Task: estimate the optB86b-vdW+U result for ErPtBi (F-43m).
Answer: magnetic moment 1.01 μB/atom

Task: estimate the rSCAN result for L21 MnFe2Ga (remark: not the ground state).
Answer: magnetic moment 1.94 μB/atom

Q: What does r2SCAN+SOC give for CoAlF6 (R-3)?
A: The magnetic moment is 0.50 μB/atom.

Q: What does PBEsol+SOC give for Mg3NiO4 (Pm-3m) (uniaxial [110] strain of -3%)?
A: The magnetic moment is 0.00 μB/atom.

Task: estimate the AM05 result for Sc2MnAuC (P4/mmm) (at 4 GPa) (remark: not the ground state).
Answer: magnetic moment 0.42 μB/atom

Task: estimate the DFT-HSE06 result for MnZnCl2 (C2/m) (with the lattice vectors of MnHgCl2) (remark: doubtful: it relaxed to a cell whose proportions differ from the given one's by over 8%).
Answer: magnetic moment 0.00 μB/atom

Task: estimate the DFT-r2SCAN result for LaCoNiAs2 (I-4m2) (-3% uniaxial strain along [001]) (remark: doubtful: it relaxed to a cell whose proportions differ from the given one's by over 8%).
Answer: magnetic moment 0.37 μB/atom

Task: estimate the HSE12s result for MoGaO3 (P21/m) (remark: not the ground state).
Answer: magnetic moment 0.60 μB/atom